DFT results

r²SCAN+rVV10 predicts that Gd-doped tetragonal (P42/nmc) ZrO$_{2}$ with Gd on 6.25% of cation sites and compensating vacancies on 1.56% of O sites (-1% biaxial strain relative to the polar phase's (001) plane, lowest-energy orientation for this phase, one Zr$_{30}$Gd$_{2}$O$_{63}$ SQS cell) has an effective coordination number around Gd of 7.7, a d$_{mean}$(Gd), bond length of 2.339 angstrom, an effective coordination number around Zr of 6.7, a d$_{mean}$(Zr), bond length of 2.152 angstrom, an effective coordination number around O of 3.4 and a d$_{mean}$(O), bond length of 2.161 angstrom.
LAK with a full core hole on r²SCAN geometries gives an O atom (neighbours Zn at 1.91 Å (which has 4 O), Zn at 1.93 Å (4 O), In at 2.09 Å (6 O)) in amorphous In-Ga-Zn oxide (In:Ga:Zn = 1:1:2) (defect-free, quenched sample 3, 1 eV broadening, energy scale calibrated to ZnO's measured peak) (remark: not checked against measurements; a learned potential made the glass) an O K-edge absorption intensity at the top of peak 1 of 2 (as a cross section) of 1.05 Mb and a maximum cross-section σ$_{max}$ of O K-edge absorption peak 2 of 2 of 0.69 Mb.
ωB97M-V/SMD//B3LYP-D4 predicts that the aqueous oxidation of the Si-Si bond of Si(SiH3)2(OH)-SiH3 (a cluster model of silicon) by H2O2 with F⁻ (extra explicit H2O: 3, etchant: 1 M and preassociated, oxidation: multistep) (remark: this method missed its lab check) has a ΔG of the reactant complex vs. separated reactants (25 °C) of 6.1 kJ mol⁻¹, a free energy of TS1 (Si–O formation with H transfer) relative to the isolated reactants at 25 °C of 67.5 kJ mol⁻¹, a ΔG(INT) vs. separated reactants (bond intact, 25 °C) of 64.0 kJ mol⁻¹, a Gibbs free energy change from the separate reactants to transition state 2 (Si–O bond formation, Si–Si and O–O bond rupture, H transfer) at 25 °C of 78.0 kJ mol⁻¹ and a G(product complex) − G(separated reactants) at 25 °C of -502.6 kJ mol⁻¹.
HSE06 on r²SCAN geometries predicts that an O atom (bonded to 2 Ga and 1 Zn at 1.84 to 1.89 Å) in a-In–Ga–Zn–O with cation ratio In:Ga:Zn = 3:2:1 (defect-free quenched configuration #2) (remark: such values missed their lab check; a learned potential made the glass) has a ¹⁷O QCC (C_Q) of 5.02 MHz.
r2SCAN meta-GGA gives an In atom (bonded to 5 O and 1 H; to 5 O without the defect; 2.00 Å from the defect) at an O vacancy holding one H (charge +1; as H on metal; the missing O was bonded to 4 In; nearest metals In at 2.2 Å, In at 2.3 Å, In at 2.5 Å, In at 2.7 Å and Zn at 2.9 Å) in a-In-Zn-O (cation ratio In:Zn = 5:1) (remark: such values missed their lab check, which had only other elements; a learned potential made the glass) a ¹¹⁵In nuclear quadrupole coupling constant (C_Q) of -61 MHz and a quadrupolar asymmetry parameter η$_{Q}$ of 0.88.
RPBE//r²SCAN+rVV10 predicts that the reaction SiMe3(OMe) → C4H11OSi* + H* (by C-H scission, with the H going to the surface's N; SiMe3(OMe) = methoxytrimethylsilane) on clean (100)-oriented TiN surface (cell footprint 1.16 nm²) (remark: not checked against measurements) has a ΔE$_{rxn}$ (separated reactants → adsorbed products) of 1.40 eV.
PBE0-D3(BJ)//ωB97X-D3(BJ) predicts that the gas-phase ion-pair formation e⁻ + SiMe2(nPr) → SiMe2⁻ + nPr⁺ (rearranged) + e⁻ (remark: not checked against measurements) has a thermodynamic threshold energy at 0 K of 9.29 eV.
ωB97M-V//r²SCAN+rVV10 with a CCSD(T) cluster correction predicts that the etch step (*Si)2(*SiF)SiF + HF(g) → (*Si)(*SiF)SiF2 + *SiH (HF breaking the Si-Si back bond) on Si(100)-(2×1), with one F on each dimer atom (1.18 nm² cell) (remark: r2SCAN+rVV10 missed its lab check on barriers) has an activation energy from the adsorbed state of 1.85 eV, an apparent activation barrier relative to the separated reactants of 1.48 eV and a reverse reaction barrier of 2.21 eV.
transition-state theory on HSE06-D3(BJ)//r²SCAN+rVV10 gives the reaction C3H9OSi* + H* → C3H10OSi at a full inhibitor layer of (diethylamino)trimethylsilane (bound by SiMe3(NEt2) + H* → SiC3H9* + C4H11N; 2.7 per nm²) on amorphous Al$_{2}$O$_{3}$ with 7.2×10¹⁴ OH/cm² (cell footprint 1.11 nm²) (remark: r2SCAN+rVV10 missed its lab check on layers' densities and losses; one patch of a glass that a learned potential made; the slab has a lower form) an Arrhenius activation energy for the forward reaction (250 °C) of 0.39 eV, a common logarithm of the forward-reaction rate coefficient in s⁻¹ at 250 °C of 9.3, a log10 k$_{r}$ (reverse reaction, k$_{r}$ in s⁻¹) at 250 °C of 12.5, an E$_{a}$,des of the gaseous product at 250 °C (Arrhenius) of 1.07 eV and a log10 of the rate coefficient for desorption of the gaseous product in s⁻¹ at 250 °C of 8.4.
rev-vdW-DF2 gives the reaction CHCHCHCCCHO* → CCHCHCCCHO* + H* on Ir(211) (remark: this method missed its lab check) an activation barrier relative to the adsorbed reactant of 0.60 eV.
HSE06 hybrid DFT gives Y on In's site in zinc-blende InAs (space group F-43m) (with the pure elements as reservoirs) (remark: a hybrid suits this metal reservoir poorly; not checked against measurements) a formation energy (E$_{F}$ = E$_{g}$/2) of -1.22 eV, an energetically most favorable charge state, Fermi level halfway between VBM and CBM of 0.00 e and a formation energy (charge 0, Fermi level at VBM) of -1.22 eV.
ωB97M-V//ωB97X-D3(BJ) predicts that dissociative electron ionisation of an isolated RhF molecule (products: Rh, F⁺, 2 e⁻) (remark: not checked against measurements; unsure, as CCSD(T) disagrees; a ground state's spin is unsure; an atom's spin-orbit lowering may be too small) has a thermodynamic threshold energy at 0 K of 21.66 eV.
RPBE on r²SCAN geometries predicts that interstitial B atom at an intrinsic stacking fault (ISF) on (111) in Pt (space group Fm$\bar{3}$m) (remark: not checked against measurements) has an E$_{seg}$ at the most favorable fault site, negative for attraction to the fault of -0.223 eV.
r²SCAN+rVV10 gives an isolated slab with 8 metal-atom layers built from bulk P42/nmc HfO$_{2}$ in the (112) orientation (indexed with a = 3.6 Å, b = 3.6 Å, c = 5.2 Å, clean slab biaxially strained by -1.5%) (remark: not checked against measurements; it may have no barrier to the lower form; only metastable) an ECN of cation layer 1 from each surface, averaged over the two sides of 5.3, an ECN of cation layer 2 from each surface, averaged over the two sides of 6.2, an ECN of cation layer 3 from each surface, averaged over the two sides of 7.1 and an ECN of cation layer 4 from each surface, averaged over the two sides of 6.3.
r²SCAN+rVV10 predicts that initially bare InP(110), after adsorbing 8.2 HF per nm² (1.47 nm² cell) (remark: a rebuilt layer, which a real surface needn't reach) has a mean net atomic charge (Bader) before modification, surface In that gains 1 added F neighbours of 0.93 e, a Q$_{Bader}$ (mean, after modification) of surface In bonded to 1 added F of 1.22 e, a ⟨d(In–P)⟩ of the intact back bonds before modification for surface In bonded to 1 of the added F atoms of 2.563 angstrom and a mean d(In–P) of intact back bonds, post-modification, surface In with 1 added F of 2.535 angstrom.
B2GP-PLYP-D3(BJ)//ωB97X-D3(BJ) predicts that gaseous TaH2F (name: fluorodihydridotantalum) (remark: the singlet is spin-contaminated, so the true gap is probably about twice this) has a singlet–triplet electronic energy gap (E$_{S}$ − E$_{T}$) of 0.20 eV.
optB88-vdW//rev-vdW-DF2 predicts that *CH$_{2}$OH → *CHOH + *H over Ru(10$\bar{1}$1) (remark: the same calculation in rev-vdW-DF2 missed its lab check) has an activation barrier relative to the adsorbed reactant of 0.38 eV.
PBEsol (partly with r²SCAN force constants) + T-matrix and Boltzmann transport gives the F$_{\mathrm{i}}$ defect in zinc blende SiC (charge state +1, free-carrier scattering neglected, defect concentration 1 × 10²⁰ cm⁻³) (remark: the same calculation in r2SCAN missed its lab check on dopants that give free carriers; the defect's scattering is probably a little low; may not be converged in the phonon mesh; from a small supercell, whose images affect the defect strongly; rough, as an atom is too loosely held to be harmonic) a LTC at 300 K with a 20 nm boundary MFP of 32.1 W m-1 K-1, a LTC at 300 K with a 100 nm boundary MFP of 77.7 W m-1 K-1 and a LTC at 300 K with a 1000 nm boundary MFP of 148 W m-1 K-1.
harmonic transition-state theory on rev-vdW-DF2 gives SiClI$_{3}$* → SiClI$_{2}$* + I* on the Si-terminated TaSi$_{2}$(10$\bar{1}$2) surface (remark: this method missed its lab check on barriers; the surface itself rearranges) a log10 of the backward rate constant in site⁻¹ s⁻¹ at 300 °C and unit coverages of -3.1.
r2SCAN meta-GGA gives a self-supporting film (orientation (100), thickness 1.3 nm) of TiSi (space group Pnma) (atomic layers: 16, termination: Ti on Si (both surfaces), as-cut outer layer spacing: 0.86 Å) a geometry-optimised interlayer separation (layers 1 and 2 from the top) of 0.322 angstrom, a geometry-optimised interlayer separation (layers 2 and 3 from the top) of 0.774 angstrom and a geometry-optimised interlayer separation (layers 3 and 4 from the top) of 0.841 angstrom.
r2SCAN meta-GGA predicts that Li$_{2}$PtGa (space group F$\bar{4}$3m) (remark: not checked against measurements) has a Fermi surface area (both spin channels included) of 35.5 Å⁻², an average carrier speed at the Fermi level of 10.1 ×10⁵ m/s and a N(E$_{F}$) of 0.329 states/(eV atom).
HSE06 on r²SCAN geometries gives an In atom (bonded to 5 O; 3.50 Å from the defect) at an O vacancy holding two H (charge +2; as one H on metal and a hydroxyl; the missing O was bonded to 1 In and 2 Ga; nearest metals Ga at 1.8 Å, Ga at 1.9 Å, In at 2.4 Å, Ga at 3.4 Å and In at 3.8 Å) in a-In-Ga-O (cation ratio In:Ga = 1:1) (remark: such values missed their lab check, which had only other elements; a learned potential made the glass) a ¹¹⁵In nuclear quadrupole coupling constant (C_Q) of -161 MHz.
DFT (PBEsol) predicts that a rutile cell of 8 TiO$_{2}$ formula units in which silicon replaces 1 of the titanium atoms ((110) film clamped to the lattice of RuO2, space group P1, the ideal rutile cell's axes a ≤ b, single domain at 0 K and fixed strain) (remark: the same calculation in r2SCAN+rVV10 missed its lab check; a very soft mode makes the permittivity uncertain normal to the film; for one orientation of the dopants; the cell is polar, so this may be a frozen ferroelectric's response; undoped rutile TiO2 comes out much too soft) has a smallest principal static dielectric constant ε$_{s}$,min of 81.1, an intermediate principal component of the diagonalized static dielectric tensor of 167 and a largest principal static dielectric constant of 266.
LAK on r²SCAN geometries predicts that an O atom (bonded to 1 In, 1 Ga and 1 Zn at 1.95 to 2.07 Å) in amorphous In-Ga-Zn oxide (In:Ga:Zn = 4:2:3) (defect-free, quenched sample 6) (remark: such values missed their lab check; a learned potential made the glass) has a ¹⁷O QCC (C_Q) of 3.19 MHz.
r²SCAN + a Boltzmann size-effect model gives cubic Laves phase Al$_{2}$Y (single-crystalline, (111) top surface, in-plane current with I ⟂ [10$\bar{1}$], specularity parameter p = 0 at all surfaces) (remark: not checked against measurements; its bulk resistivity comes from a calculation that missed its lab check) a resistivity of a 5 nm wide square wire at 295 K of 65.2 μΩ-cm, a resistivity of a 10 nm wide square wire at 295 K of 46.3 μΩ-cm and a resistivity of a 20 nm wide square wire at 295 K of 36.7 μΩ-cm.
RPBE ΔSCF on r²SCAN+rVV10 geometries predicts that a surface W atom (bonded to H and 10 W, and to As of the adsorbate; level with the adsorbate-free surface's top heavy atom; one of 3 alike) beside reacted AsH3 (split into As (on W) and 3 × H (on W)) on bare W(110) (coverage 0.88 per nm²) (remark: its lab check passed, but had no case like this; other products may be lower) has an E$_{B}$(W 4f7/2) (E$_{F}$ = 0, calibrated to one experimental line) of 31.29 eV and a W 4f7/2 core-level shift with respect to the substrate line of -0.10 eV.
HSE06+rVV10 on r²SCAN+rVV10 geometries predicts that one Bi atom on free-standing graphene with a Stone-Wales defect (remark: the same calculation in r2SCAN+rVV10 missed its lab check) has a binding energy at the global-minimum site with respect to the free atom, positive if bound of 0.32 eV, a saddle-point energy for passing through, measured from the free-atom limit of 8.51 eV, an energy of the lowest-energy site referenced to the adatom on the pristine sheet of -0.12 eV and an energy relative to an adatom on the pristine sheet at the transition state for passing through of 8.71 eV.
r²SCAN+rVV10//rev-vdW-DF2 gives MoO/MoSi$_{2}$(110) (tetragonal phase, Mo/Si-terminated) (remark: the same calculation in rev-vdW-DF2 missed its lab check) an E$_{f}$ [reference phases: Mo(s), H$_{2}$O(g), H$_{2}$(g)] of 0.80 eV.
BEEF-vdW on rescaled rev-vdW-DF2 geometries gives substitutional Al at the Si site 0.4 Å below the Sc-terminated ScSi(010) surface (axes c < a < b) (remark: the same calculation in rev-vdW-DF2 missed its lab check on pure metals; run without spin, though it may be magnetic) an energy to replace one silicon atom with aluminum using the elemental solids as reservoirs of 0.64 eV.
ωB97M-V//ωB97X-D3(BJ) gives the gas-phase dissociation ZnEt(NMe2) → ZnEt + NMe2 (remark: not checked against measurements) a BDE at 0 K of 2.90 eV.
rev-vdW-DF2 gives the band of the torsion of CH3 bonded to C (mixed with the skeletal bend at Hf bonded to three N and O; 2 modes per cell) at the reacting site after the step O-H* + Hf(NEtMe)4 → O-Hf(NEtMe)3* + HNEtMe on a-SiO$_{2}$ surface at a coverage of 4.1 OH/nm² (cell covering 1.5 square nanometres) (remark: such values missed their lab check in r2SCAN+rVV10; one small patch, and a learned potential made the glass; the product may have lower forms; less sure, as it couples to atoms that were held) an intensity-weighted centroid of the harmonic frequencies of 303 cm-1.
RPBE//rev-vdW-DF2 predicts that SiHBr$_{2}$* on Si-terminated NbSi$_{2}$(10$\bar{1}$2) (remark: the same calculation in rev-vdW-DF2 missed its lab check; some starts fell apart, so it may be short-lived) has an E$_{form}$ (ref. HBr(g), SiH$_{4}$(g), H$_{2}$(g)) of -1.56 eV.